Calculated properties

At the PBEsol level, orthorhombic YScAg₄ (Cmmm) shows a bulk modulus K of 96 GPa.

At the PBEsol level, Zr3RhCu2Al3 (P-62m) shows a bulk modulus K of 141 GPa.

At the PET-OMAD-S (machine-learned potential) level, trigonal TiNb₂Mo₂N₅ (P3m1) shows a bulk modulus K of 303 GPa.

At the PBEsol level, orthorhombic magnesium orthogermanate (Fddd) shows a bulk modulus K of 116 GPa. In the lab, Mg2GeO4 (phase not stated) shows a bulk modulus of 179 GPa.

According to PET-MAD-S 1.6 (machine-learned potential), Cd4ZnSeTe4 (I-4m2) has a bulk modulus K of 41 GPa.

At the HSE06 level, HfZrAl4 (F-43m) shows a bulk modulus K of 123 GPa.

According to PBEsol, InYScAl (F-43m) has a bulk modulus K of 71 GPa.

According to PBEsol, cubic CaHgNi₄ (F4̄3m) has a bulk modulus K of 136 GPa.

At the PET-OMAD-S (machine-learned potential) level, orthorhombic IrAl₇ (Pmmm) shows a bulk modulus K of 106 GPa.

According to HISS, monoclinic ordered Hf₀.₂₅Zr₀.₂₅Ti₀.₅NiGe (Pm) has a bulk modulus K of 167 GPa.

At the PBEsol level, cubic NbV₂Mo (F4̄3m) shows a bulk modulus K of 209 GPa.

At the PBEsol level, rhombohedral Hf₃PtS₇Te (R3m) shows a bulk modulus K of 45 GPa.

At the PET-OMat-S (machine-learned potential) level, trigonal VSi₂C₃ (P3m1) shows a bulk modulus K of 197 GPa.

According to PET-OMAD-S (machine-learned potential), tetragonal Au₂CuAl (P4/mmm) has a bulk modulus K of 141 GPa.

According to MACE-MPA-0 (machine-learned potential), rhombohedral PtNi₂Ge₄ (R3̄m) has a bulk modulus K of 123 GPa.

At the PBEsol level, Nb4GaC2P (P-6m2) shows a bulk modulus K of 207 GPa.

According to r2SCAN+rVV10, Sn3GeSe8 (P2/m) has a bulk modulus K of 34 GPa.

At the HSE06 level, orthorhombic Cu₃Zn₂Al (Cmmm) shows a bulk modulus K of 115 GPa.

At the PBEsol level, tetragonal LiYOS (P4/nmm) shows a bulk modulus K of 76 GPa.

According to HSE06, cubic ScLiZnAl (F4̄3m) has a bulk modulus K of 71 GPa.

According to MACE-MPA-0 (machine-learned potential), rhombohedral MgSc₂SnO₆ (R3) has a bulk modulus K of 153 GPa.

According to PET-OMAD-S (machine-learned potential), C54 RuAl₂ has a bulk modulus K of 165 GPa.

According to PBEsol, ScIrCo4 (F-43m) has a bulk modulus K of 215 GPa.

According to PBEsol, triclinic HgGaAlTeSe₃ (P1) has a bulk modulus K of 35 GPa.

According to HSE06, hexagonal Mo₃Rh₂Pt (P6̄m2) has a bulk modulus K of 298 GPa.

According to MACE-MPA-0 (machine-learned potential), TiIr (Cmmm) has a bulk modulus K of 218 GPa.

At the PBEsol level, Ba3Be3AsP2H3 (R3) shows a bulk modulus K of 62 GPa.

According to r2SCAN, hexagonal scandium monoselenide (P6₃/mmc) has a bulk modulus K of 87 GPa.

At the PBEsol level, orthorhombic V₅W₃ (Cmmm) shows a bulk modulus K of 245 GPa.

According to PBEsol, tetragonal ordered Mg₀.₈Hg₀.₂O (I4/m) has a bulk modulus K of 151 GPa.

According to HSE06, tetragonal SrVNO₂ (P4mm) has a bulk modulus K of 99 GPa.

According to PET-OMAD-S (machine-learned potential), orthorhombic Mg₃ZrSc₂Pd₆ (Immm) has a bulk modulus K of 111 GPa.